InSbSe (Pm), at 600 K by r2SCAN+rVV10 → a-axis phonon thermal conductivity κph 0.92 W m-1 K-1, lattice thermal conductivity along the b axis 2.9 W m-1 K-1, LTC along the c-axis 0.46 W m-1 K-1
GdRuO₄ (P1̄), at 300 K by r2SCAN meta-GGA → κph 3.7 W m-1 K-1, lattice thermal conductivity κl in the absence of isotopic disorder 3.7 W m-1 K-1, lattice thermal conductivity at a grain size of 100 nm 2.7 W m-1 K-1, thermal diffusivity α (lattice only) 1.4 mm²/s, constant-volume heat capacity 2.63 MJ/(m³ K), Cv-weighted anharmonic phonon linewidth as % of frequency 2.2
YInTeSe (R3m), at 300 K by r2SCAN+rVV10 → κph 0.94 W m-1 K-1, lattice thermal conductivity κl in the absence of isotopic disorder 0.94 W m-1 K-1, lattice thermal conductivity at a grain size of 100 nm 0.73 W m-1 K-1, thermal diffusivity α (lattice only) 0.72 mm²/s, constant-volume heat capacity 1.30 MJ/(m³ K), Cv-weighted anharmonic phonon linewidth as % of frequency 4.3
BAsO₃ (P2₁/c), at 300 K by r2SCAN+rVV10 → κph 1.9 W m-1 K-1, lattice thermal conductivity κl in the absence of isotopic disorder 1.9 W m-1 K-1, lattice thermal conductivity at a grain size of 100 nm 1.6 W m-1 K-1, thermal diffusivity α (lattice only) 0.91 mm²/s, constant-volume heat capacity 2.09 MJ/(m³ K), Cv-weighted anharmonic phonon linewidth as % of frequency 2.5
BiInO₃ (R3̄), at 300 K by r2SCAN meta-GGA → κph 3.1 W m-1 K-1, lattice thermal conductivity κl in the absence of isotopic disorder 3.1 W m-1 K-1, lattice thermal conductivity at a grain size of 100 nm 2.4 W m-1 K-1, thermal diffusivity α (lattice only) 1.3 mm²/s, constant-volume heat capacity 2.45 MJ/(m³ K), Cv-weighted anharmonic phonon linewidth as % of frequency 5.0
ScSbSe₃ (R3m), at 300 K by r2SCAN+rVV10 → κph 3.1 W m-1 K-1, lattice thermal conductivity κl in the absence of isotopic disorder 3.1 W m-1 K-1, lattice thermal conductivity at a grain size of 100 nm 2.0 W m-1 K-1, thermal diffusivity α (lattice only) 2.0 mm²/s, constant-volume heat capacity 1.56 MJ/(m³ K), Cv-weighted anharmonic phonon linewidth as % of frequency 2.6
NbS₂Cl₂ (C2/m), at 300 K by r2SCAN+rVV10 → a-axis phonon thermal conductivity κph 7.5 W m-1 K-1, lattice thermal conductivity along the b axis 12 W m-1 K-1, LTC along the c-axis 1.9 W m-1 K-1
Mg2SiO4 (Cmc21), at 300 K by r2SCAN meta-GGA → a-axis phonon thermal conductivity κph 14 W m-1 K-1, lattice thermal conductivity along the b axis 6.8 W m-1 K-1, LTC along the c-axis 9.0 W m-1 K-1; vs measured: Mg2SiO4 (forsterite, Pnma): thermal conductivity = 5.03 W/(m K) (293 K), thermal conductivity = 3.3 W/(m K) (ceramic)